DFT results

## amorphous InGaZnO4, Zn atom (neighbours O at 1.90, 1.99, 1.99 and 2.00 Å; nearest metal Ga at 3.15 Å; 2.29 Å from the defect) at interstitial H (charge +1; as a hydroxyl; nearest metals Zn at 2.3 Å, Zn at 2.3 Å, Zn at 2.6 Å, Zn at 2.6 Å and In at 2.8 Å)
HSE06 ΔSCF on r2SCAN geometries results
remark: not checked against measurements; a learned potential made the glass; without the cell's charged background, about 0.2 eV higher per unit of positive charge
core-level Zn 2p binding-energy shift (relative to its element's mean in the defect-free film): -0.01 eV